According to DFT-r2SCAN, Y3AgAl3Sn2 (P-62m, hexagonal) has a N(E_F) with SOC of 0.38 per eV per atom.
According to DFT-r2SCAN, KTl3(SeO3)2 (C2/m, monoclinic) has a VB1–VB2 splitting of 0.37 eV.
According to DFT-r2SCAN, ZrCuGa (Imm2, orthorhombic) has an average interband dielectric loss factor ε″ over the 800–2500 nm band of 28.
According to DFT-r2SCAN, YPd12Sn3 (P4/mmm) has a reflectance at 450 nm of 57 %, a reflectance at 550 nm of 66 %, a reflectance at 633 nm of 63 % and a reflectance at 650 nm of 63 %.
According to DFT-r2SCAN, Ca3Th2UN6 (C2/m, monoclinic) has a magnitude of m_s(U) with SOC of 0.84 μ_B.
According to r2SCAN+rVV10, C12H13ClN2O4 (P21, monoclinic) has a hole effective mass at 3° from the a axis of 1.3 m0 and a hole mass 3° off the ab-plane normal of 11 m0.
According to r2SCAN+rVV10, ordered NaMg0.5Zn0.5Sb (Ibam, orthorhombic) has a principal EFG component V_zz at the Sb site of -8.16 ×10²¹ V/m², an antimony electric field gradient (EFG) asymmetry parameter of 0.60, a magnitude of the Sb quadrupole coupling constant of 107 MHz and a position of the highest-frequency peak in the antimony NQR spectrum of 30.3 MHz.
At the DFT-r2SCAN level, Y2W2O9 (P21/c, monoclinic) shows a m_h at 20° to [001] of 1.7 m0, a valence-band hole effective mass at an angle of 20° to the reciprocal axis a* of 6.9 m0 and a hole effective mass along b of 27 m0.
At the DFT-r2SCAN level, Fe6CoPt5 (Immm) shows a Fe 3d electron count per atom (filled states) of 6.5, a centroid of the occupied Fe 3d PDOS (E_F = 0) of -3.35 eV, a Co 3d electron count per atom (filled states) of 7.8, a centroid of the occupied Co 3d PDOS (E_F = 0) of -2.33 eV, a Pt 5d electron count per atom (filled states) of 9.1 and a centroid of the occupied Pt 5d PDOS (E_F = 0) of -3.86 eV.
At the DFT-r2SCAN level, ordered Hf0.75Ti0.25 (P63/mmc, hexagonal) shows a reflectance at 450 nm of 55 %, a reflectance at 550 nm of 59 %, a reflectance at 633 nm of 56 % and a reflectance at 650 nm of 56 %.
According to DFT-r2SCAN, CaY2Cu6 (P6/mmm, hexagonal) has an average volume of calcium atoms by Bader partitioning of 13.5 Å3, an average volume of yttrium atoms by Bader partitioning of 16.0 Å3 and an average volume of copper atoms by Bader partitioning of 20.2 Å3.
According to DFT-r2SCAN, Y6RuIr5 (Immm, orthorhombic) has a compression modulus of 137 GPa.
According to DFT-r2SCAN, TaNbPdPt (P4mm, tetragonal) has a Ta 5d partial density of states at the Fermi level per eV per Ta atom of 0.58, a Nb 4d partial density of states at the Fermi level per eV per Nb atom of 0.87, a Pd 4d partial density of states at the Fermi level per eV per Pd atom of 0.15 and a Pt 5d partial density of states at the Fermi level per eV per Pt atom of 0.14.
At the DFT-r2SCAN level, Hf2In2C (R-3m, rhombohedral) shows an E_form of -0.62 eV/atom.
According to DFT-r2SCAN, NbVMo14 (Cmmm, orthorhombic) has a DOS(E_F) of 0.49 per eV per atom.
At the DFT-r2SCAN level, CrP4 (C2/m) (remark: metallic, and in good metals electrons carry most of the heat) shows a K/μ of 1.28, a longitudinal sound velocity of 7.55 km s⁻¹, a shear sound velocity of 4.67 km s⁻¹, an average sound velocity of 5.15 km s⁻¹, a Debye temp. of 606 K and a minimum lattice thermal conductivity of 1.5 W/(m·K).